First-principles data

DFT (PBEsol) predicts that a 3-atom Rh cluster on bare IrO2(110) (lowest form found, unreacted with the surface) (remark: the same calculation in r2SCAN+rVV10 missed its lab check; may include a change of the surface itself; a much lower form may have been missed; the heaped form may be barely stable, or a saddle; the thin slab distorts) has an energy gain per atom on clustering of isolated adatoms (positive if clustering is favourable) of 0.75 eV, a ΔE for detaching one adatom to infinite separation on the surface of 0.78 eV, an excess energy per atom relative to the bulk metal of 1.65 eV and a binding energy per atom relative to free atoms (positive = bound) of 5.03 eV.

rev-vdW-DF2 gives a 2-atom Mg cluster on the bare InP(110) surface (lowest form found, unreacted with the surface) (remark: the same calculation in r2SCAN+rVV10 missed its lab check; the intact adatom is only metastable; the flat form isn't level) an energy gain per atom on clustering of isolated adatoms (positive if clustering is favourable) of -0.21 eV and a ΔE for detaching one adatom to infinite separation on the surface of -0.43 eV.

DFT (PBEsol) gives a 3-atom Ta cluster on the bare ZrN(100) surface (lowest form found, unreacted with the surface) (remark: the same calculation in r2SCAN+rVV10 missed its lab check) an energy gain per atom on clustering of isolated adatoms (positive if clustering is favourable) of 1.35 eV, a ΔE for detaching one adatom to infinite separation on the surface of 1.68 eV, an excess energy per atom relative to the bulk metal of 2.30 eV and a binding energy per atom relative to free atoms (positive = bound) of 6.64 eV.

DFT (PBEsol) predicts that Sb 5-atom cluster on dimerized Si(100)-(2×1) carrying a single H on every dimer atom (lowest form found, unreacted with the surface) (remark: the same calculation in r2SCAN+rVV10 missed its lab check; rests on an intact structure that is metastable against reacting with the surface) has an energy gain per atom on clustering of isolated adatoms (positive if clustering is favourable) of 1.67 eV, a ΔE for detaching one adatom to infinite separation on the surface of 1.15 eV and a reaction energy for dissociation into adsorbed fragments of 3 and 2 atoms of 2.44 eV.

DFT (PBEsol) gives a 4-atom Ru cluster on bare GaN(10-10) (lowest form found, unreacted with the surface) (remark: the same calculation in r2SCAN+rVV10 missed its lab check; the intact adatom is only metastable; a larger cell may hold a lower, longer shape) an energy gain per atom on clustering of isolated adatoms (positive if clustering is favourable) of 1.65 eV and a ΔE for detaching one adatom to infinite separation on the surface of 3.06 eV.

r2SCAN+rVV10 gives a 2-atom Ti cluster on bare tetragonal W2N(001), of the β-Mo2N type (lowest form found, unreacted with the surface) (remark: this method missed its lab check; the intact adatom is only metastable; rests on an intact structure that is metastable against reacting with the surface; the slab's magnetism may be an artefact; the surface is metastable, as it has a lower form) an energy gain per atom on clustering of isolated adatoms (positive if clustering is favourable) of 0.08 eV and a ΔE for detaching one adatom to infinite separation on the surface of 0.17 eV.

rev-vdW-DF2 predicts that Mg4 adsorbed on single-layer 1T-HfS2 (lowest form found, unreacted with the surface) (remark: the same calculation in r2SCAN+rVV10 missed its lab check) has an energy gain per atom on clustering of isolated adatoms (positive if clustering is favourable) of -0.18 eV, a ΔE for detaching one adatom to infinite separation on the surface of -0.30 eV, an excess energy per atom relative to the bulk metal of 0.21 eV, a binding energy per atom relative to free atoms (positive = bound) of 1.16 eV and a reaction energy for dissociation into adsorbed fragments of 2 and 2 atoms of -0.08 eV.

RPBE gives a 2-atom Ti cluster on bare NiSi(010), in the setting Pnma, whose b is the shortest axis (lowest form found, including any reaction with the surface) (remark: the same calculation in r2SCAN+rVV10 missed its lab check; may include a change of the surface itself; it reacts with the surface, and a lower structure may well be missing; the thin slab distorts; the surface is metastable, as it has a lower form) an energy gain per atom on clustering of isolated adatoms (positive if clustering is favourable) of 0.17 eV and an excess energy per atom relative to the bulk metal of -0.71 eV.